DFT results

The reaction O-H* + Ru(cymene)(chd) → O-Ru(chd)(cymene·H)* (Ru(cymene)(chd) = (1,3-cyclohexadiene)(p-cymene)ruthenium) on TiN(111) with a full monolayer of O at the next-layer N lattice sites and 1/3 ML H bonded to O (supercell area of 0.93 nm²) was studied in rev-vdW-DF2//r2SCAN+rVV10 (remark: r2SCAN+rVV10 missed its lab check on barriers; crowded by its periodic images; from a constrained structure, not a true saddle), where its activation barrier (from the adsorbed state) equals 1.40 eV.